## In2O3 [Pbcn], N on O's site
r2SCAN, against HSE06's band edges results
min(ET − EV, EC − ET) for the deepest defect level: 1.15 eV
donor energy level below the bottom of the conduction band: 1.15 eV
EA − EV: 2.12 eV

## Tl2TeI6 [P21/c], H interstitial defect (H_i)
r2SCAN+rVV10, against HSE06's band edges results
min(ET − EV, EC − ET) for the deepest defect level: 0.88 eV
donor energy level below the bottom of the conduction band: 0.88 eV
interstitial hydrogen acceptor energy EA − EV: 1.34 eV